Ba3(BO3)As (space group P63/mmc, no. 194) / the Wannier-Mott model (on r2SCAN's masses and permittivity) / a_exc (Wannier-Mott) 5.5 Å / Wannier–Mott exciton Rydberg energy Ry* 0.269 eV